Ni2 Si1 (space group Pnma, orthorhombic), boron displaced off-center from the nickel lattice site, the 4c Ni site whose nearest neighbor is Si at 2.32 Å | r2SCAN (remark: not checked against measurements) | formation energy relative to that of B's most stable site (extreme Ni-rich limit, where a native defect costs no energy): 3.02 eV | formation energy relative to that of B's most stable site (extreme Si-rich limit, where a native defect costs no energy): 0.04 eV | formation energy relative to that of B's most stable site (chemical potentials midway between their two extremes): 1.35 eV
Rh1 Si1 (space group Pnma, orthorhombic), B atom occupying a Si lattice site (BSi) | PBEsol (remark: not checked against measurements) | formation energy relative to that of B's most stable site (extreme Rh-rich limit, where a native defect costs no energy): 0.00 eV | formation energy relative to that of B's most stable site (extreme Si-rich limit, where a native defect costs no energy): 1.31 eV | formation energy relative to that of B's most stable site (chemical potentials midway between their two extremes): 0.00 eV